DFT results

* GaAl$_3$N$_3$P (Amm2), at 1.5 GPa: vdW-DF3-opt2 volume 12.8 Å³ per atom